hydroxylated α-cristobalite SiO2(101) (single silanols, 4.9 OH/nm²), band of the bend of OH bonded to Si (mixed with the Si-O stretch of OH bonded to Si; one mode per cell) at the reacting site before the step O-Hf(C5H5)(NMe2)(OH)* + H2O → O-Hf(C5H5)(OH)2* + HNMe2 (earlier: HfCp(NMe2)3 binds at O-H and loses NMe2 as HNMe2, then H2O replaces the grafted group's NMe2 with OH, releasing HNMe2), 1.6 nm² cell by r2SCAN+rVV10 (remark: not checked against measurements) -> IR intensity per cell with the field normal to the surface 87 km/mol